Calculations on the reaction H* + H* → H2(g) (recombinative desorption; both atoms leave one Ge atom) with both atoms from the first of two neighbouring top atoms that aren't dimerised (GeH-H and GeH-H) on H-covered Si(001)-2×1, with its top layer of Ge (lateral cell area of 2.36 nm²) with r2SCAN+rVV10 yield a H-H distance at the transition state (a bond that the reaction forms) of 1.23 Å, a Ge-H distance at the transition state (a bond that the reaction breaks, shorter of two) of 1.59 Å, a Ge-H distance at the transition state (a bond that the reaction breaks, longer of two) of 1.71 Å and a lower bound on the transition state's imaginary frequency of 1122 cm-1.